Calculated properties

According to DFT-HSE06, ordered MgSe₀.₅Te₀.₅ (Pmc2₁, #26) (Pm ordering, 67% unlike pairs) (remark: doubtful: a label or description may not fit the structure that was computed) has an energy relative to the P3m1 ordering of -12.66 meV/atom.
At the vdW-DF-cx level, Hf3ZrC2S2 (P-3m1) (remark: doubtful: it includes the strain energy of another functional's geometry) shows an energy relative to the P3m1 ordering of -0.026 meV/atom.
At the PET-OMAD-S+D3(BJ) (machine-learned potential) level, WSSe (P6̄m2, #187) (P6̄m2 ordering, 0% unlike pairs) shows an energy relative to the P3m1 ordering of 3.721 meV/atom.
At the DFT-HSE06 level, HfAlNbN₃ (P3̄m1, #164) (P3̄m1 ordering, 33% unlike pairs) (remark: doubtful: it includes the strain energy of another functional's geometry) shows an energy relative to the P3m1 ordering of 26.16 meV/atom.
At the M06-SX level, Nb₃TiSi₂Sn₂ (P3̄m1, #164) (P3̄m1 ordering, 5% unlike pairs) (remark: doubtful: it includes the strain energy of another functional's geometry) shows an energy relative to the P3m1 ordering of 0.862 meV/atom.